First-principles data

| compound | symmetry | theory | result |
|---|---|---|---|
| CaNi4Cu | P-6m2 | DFT (r2SCAN) | nickel 3d occupation number per atom 8.9; band center ε_3d − E_F of occupied Ni states -1.82 eV; copper 3d occupation number per atom 9.8; band center ε_3d − E_F of occupied Cu states -3.13 eV |
| tetragonal FKNb₄O₅ | P4/mmm, no. 123 | DFT (r2SCAN) | potassium 3p occupation number per atom 6.0; band center ε_3p − E_F of occupied K states -14.56 eV; niobium 4d occupation number per atom 3.4; band center ε_4d − E_F of occupied Nb states -3.51 eV; oxygen 2p occupation number per atom 4.9; band center ε_2p − E_F of occupied O states -5.69 eV |
| ScRu2In | P4/mmm | DFT (r2SCAN) | scandium 3d occupation number per atom 1.8; band center ε_3d − E_F of occupied Sc states -2.06 eV; ruthenium 4d occupation number per atom 7.5; band center ε_4d − E_F of occupied Ru states -1.75 eV; indium 5s occupation number per atom 1.0; band center ε_5s − E_F of occupied In states -6.40 eV |
| monoclinic C₁₄H₁₄CdN₄S₂ | P2₁/c, no. 14 | r2SCAN+rVV10 | hydrogen 1s occupation number per atom 0.6; hydrogen 1s band centre (filled states only, valence band top at zero) -6.16 eV; sulfur 3p occupation number per atom 4.4; sulfur 3p band centre (filled states only, valence band top at zero) -2.42 eV |
| rhombohedral IInPbSe | R3m, no. 160 | r2SCAN+rVV10 | selenium 4p occupation number per atom 4.6; selenium 4p band centre (filled states only, valence band top at zero) -3.07 eV; iodine 5p occupation number per atom 5.2; iodine 5p band centre (filled states only, valence band top at zero) -3.10 eV |
| ZrPdAuGa | F-43m | DFT (r2SCAN) | gallium 4s occupation number per atom 1.2; band center ε_4s − E_F of occupied Ga states -7.00 eV; gallium 4p occupation number per atom 2.5; band center ε_4p − E_F of occupied Ga states -3.37 eV |
| tetragonal Ba₇Bi₂O₂Pd | I4/mmm, no. 139 | r2SCAN+rVV10 | bismuth 6p occupation number per atom 4.8; band center ε_6p − E_F of occupied Bi states -2.02 eV; oxygen 2p occupation number per atom 5.3; band center ε_2p − E_F of occupied O states -4.10 eV |
| orthorhombic Ga₅Ru₆Sc | Immm, no. 71 | DFT (r2SCAN) | scandium 3d occupation number per atom 1.8; band center ε_3d − E_F of occupied Sc states -2.24 eV; ruthenium 4d occupation number per atom 7.4; band center ε_4d − E_F of occupied Ru states -2.05 eV; gallium 4s occupation number per atom 1.0; band center ε_4s − E_F of occupied Ga states -7.25 eV |
| LuCoGe2 | Cmcm | DFT (r2SCAN) | lutetium 5d occupation number per atom 2.2; band center ε_5d − E_F of occupied Lu states -3.21 eV; lutetium 4f occupation number per atom 14; band center ε_4f − E_F of occupied Lu states -5.32 eV; cobalt 3d occupation number per atom 8.1; band center ε_3d − E_F of occupied Co states -1.71 eV |
| monoclinic GeOSe | Cc, no. 9 | DFT (r2SCAN) | germanium 4s occupation number per atom 0.9; germanium 4s band centre (filled states only, valence band top at zero) -8.82 eV; germanium 4p occupation number per atom 1.3; germanium 4p band centre (filled states only, valence band top at zero) -4.42 eV; oxygen 2p occupation number per atom 5.0; oxygen 2p band centre (filled states only, valence band top at zero) -3.93 eV |
| SrLa2MgRh | P4/mmm | DFT (r2SCAN) | lanthanum 5d occupation number per atom 2.4; band center ε_5d − E_F of occupied La states -1.66 eV; lanthanum 4f occupation number per atom 0.2; band center ε_4f − E_F of occupied La states -1.88 eV; rhodium 4d occupation number per atom 8.4; band center ε_4d − E_F of occupied Rh states -2.94 eV |
| monoclinic GaNi₂Pt₆ | C2/m, no. 12 | DFT (r2SCAN) | gallium 4p occupation number per atom 2.3; band center ε_4p − E_F of occupied Ga states -4.80 eV |
| orthorhombic B₄NbTi₃ | Amm2, no. 38 | DFT (r2SCAN) | titanium 3d occupation number per atom 2.8; band center ε_3d − E_F of occupied Ti states -1.84 eV; niobium 4d occupation number per atom 4.1; band center ε_4d − E_F of occupied Nb states -2.57 eV; boron 2p occupation number per atom 2.6; band center ε_2p − E_F of occupied B states -3.55 eV |
| Ag2Co2US6 | C2/m | DFT (r2SCAN) | silver 4d occupation number per atom 9.8; band center ε_4d − E_F of occupied Ag states -4.24 eV; cobalt 3d occupation number per atom 7.7; band center ε_3d − E_F of occupied Co states -2.18 eV; uranium 6d occupation number per atom 2.6; uranium 5f occupation number per atom 2.9 |
| tetragonal Cs₁₀Po₄Se | I4/m, no. 87 | r2SCAN+rVV10 | cesium 5p occupation number per atom 6.0; cesium 5p band centre (filled states only, valence band top at zero) -8.67 eV; polonium 6p occupation number per atom 5.3; polonium 6p band centre (filled states only, valence band top at zero) -0.27 eV; selenium 4p occupation number per atom 5.4; selenium 4p band centre (filled states only, valence band top at zero) -0.40 eV |
| orthorhombic AuIrTa | Imm2, no. 44 | DFT (r2SCAN) | tantalum 5d occupation number per atom 4.0; band center ε_5d − E_F of occupied Ta states -3.20 eV; iridium 5d occupation number per atom 8.0; band center ε_5d − E_F of occupied Ir states -3.07 eV; gold 5d occupation number per atom 9.5; band center ε_5d − E_F of occupied Au states -5.52 eV |